DFT results

When a neutral O vacancy (next to 4 Cd and 2 Mg) in MgCdO2 (Pmmn) (32-atom cell) is calculated with HSE06, the mean outward shift of the defect site's first shell of neighbours is -0.035 Å and the largest shift of a host atom is 0.180 Å. We ran r2SCAN on a neutral Ni-site vacancy in Ni₄RhTa (F-43m, No. 216) (24-atom supercell, elemental reference states) and found that its formation energy is 1.55 eV.